First-principles data

compound; symmetry; system; method; result
BaPdCu; P-6m2; -; r2SCAN+rVV10; V/N 25 Å³/atom
Al2WSiON4; P3m1, #156; temperature: 300; Boltzmann equation in r2SCAN+rVV10; "BTE-calculated mean phonon thermal conductivity κph at room temperature using the r²SCAN functional 144.33 W m⁻¹ K⁻¹; lattice thermal conductivity along the least conductive direction at room temperature (BTE, r2SCAN) 5.95 W m⁻¹ K⁻¹; r2SCAN Boltzmann-transport lattice thermal conductivity anisotropy (highest/lowest direction) at room temperature 35.91; average frequency-normalised phonon linewidth at room temperature (Boltzmann transport, r2SCAN) 0.21 %; coherence fraction κC/(κP + κC) at room temperature from r2SCAN BTE calculations 0.05 %"
K2NaAgAl4S8; P-1; -; r2SCAN+rVV10; magnetic moment 0.0 μB/atom
GaGeSe; P3m1, #156; (11-20)-oriented surface; r2SCAN+D4; surface energy 0.8 J m-2